{"formula": "InAl3P4", "sg": "P-43m", "case": "Ba incorporated on the Al sublattice (BaAl), an ordered alloy", "xc": "DFT-r2SCAN", "net atomic charge of Ba from Bader analysis, defect charge state +2 [e]": 1.39, "net atomic charge of Ba from Bader analysis, defect charge state -1 [e]": 1.31}